First-principles data

Task: estimate the LDA result for Hf$_2$CSn MAX phase (P6$_3$/mmc).
Answer: average DOS within approximately ±0.2 eV of the Fermi level 0.383 states/eV per atom

Q: What does HSEsol give for Ta4ZnC2P (P-6m2)?
A: The average DOS within approximately ±0.2 eV of the Fermi level is 0.242 states/eV per atom.